Computed values

- clean C54-TiSi2(001) slab, surface Ti atom (bonded to 8 Si, and to I and Hf of the adsorbate; level with the adsorbate-free surface's top heavy atom; one of 2 alike) beside intact adsorbed HfI4, surface concentration Γ = 0.64 nm⁻²: RPBE ΔSCF on r2SCAN+rVV10 geometries (remark: its lab check passed, but had no case like this; the thin slab distorts; the surface is metastable, as it has a lower form) Ti 2p3/2 chemical shift referenced to the substrate's own Ti 2p3/2 line 0.50 eV
- bare (100) face of TiN, surface Ti atom (bonded to 5 N, and to O of the adsorbate; 0.1 Å below the adsorbate-free surface's top heavy atom) beside intact adsorbed EtCOOH, surface concentration Γ = 0.86 nm⁻²: PBEsol ΔSCF on r2SCAN+rVV10 geometries (remark: its lab check passed, but had no case like this; at best metastable, as a reacted form is lower) Ti 2p3/2 chemical shift referenced to the substrate's own Ti 2p3/2 line 0.16 eV